Computed values

ZrSiO4 (No. 26) by DFT (PBEsol) => density 2.966 g/cm³, mean distance to the nearest neighbour 1.752 Å, lattice constant a 5.960 Å, lattice constant b 8.239 Å, lattice constant c 4.180 Å, mean distance from the Zr site to its 4 nearest neighbours 2.021 Å [experiment: ZrSiO4 (α, I41/amd): density = 4.7 g/cm³]
Bi2MnCr (No. 164) by DFT (PBE) => density 9.245 g/cm³, mean distance to the nearest neighbour 2.873 Å, lattice constant a 4.218 Å, lattice constant c 6.119 Å, mean distance from the Bi site to its 6 nearest neighbours 2.876 Å
ordered LiCl0.5Br0.5 (No. 166) by DFT-LDA => density 3.154 g/cm³, mean distance to the nearest neighbour 2.549 Å, lattice constant a 3.640 Å, lattice constant c 17.79 Å, mean distance from the Li site to its 6 nearest neighbours 2.573 Å
Sn2SSe (Pmn21) by rev-vdW-DF2 => density 5.576 g/cm³, mean distance to the nearest neighbour 2.716 Å, lattice constant a 4.109 Å, lattice constant b 11.47 Å, lattice constant c 4.405 Å, mean distance from the Sn site to its 3 nearest neighbours 2.746 Å